Within r²SCANh, B-tantalum pentoxide is found to have a static relative permittivity of 31.2. Experimentally, Ta2O5 (amorphous) has a static permittivity of 25.
Within r²SCAN+U, WO3 (P21/c) is found to have a static relative permittivity of 58.7. In experiments on WO3 (monoclinic, P21/c), the static permittivity is 1000 (298 K, approximate value).
orthorhombic lutetium tungstate was studied in r²SCANh, where its static relative permittivity equals 6.0.
WTiO5 (I4) was studied in r²SCAN+U, where its static relative permittivity equals 29.5.
Bi3NaSe5 (C2/m) was studied in r²SCAN+rVV10, where its static relative permittivity equals 81.9.
Within r²SCAN+U, with HSE06's ε∞, Na3CaFe2P3O12 (C2/c) is found to have a static relative permittivity of 10.4.
LiYMgWN4 (Pc) was studied in DFT-r2SCAN, where its static relative permittivity equals 11.3.
Within DFT-r2SCAN, SrB2O4 (strontium metaborate) (P21/c) is found to have a static relative permittivity of 8.4.
ScGaO3 (Pna21) was studied in DFT-r2SCAN, where its static relative permittivity equals 15.2.
SmFeO3 (R3c) was studied in r²SCAN+U, with HSE06's ε∞, where its static relative permittivity equals 31.5.
Within r²SCAN, with HSE06's ε∞, Mo4GaSe4S4 (F-43m) is found to have a static relative permittivity of 10.5.
Within HSE06+D3, Te2Se (R3m) is found to have a static relative permittivity of 138.6.